DFT results

When a neutral vacancy on the Ni sublattice (V_Ni) in Sc₂NiGa in P4/mmm (32-atom supercell, elemental reference states) is calculated with DFT-HSE06 (remark: doubtful: it includes the strain energy of another functional's geometry), the formation energy is 1.27 eV.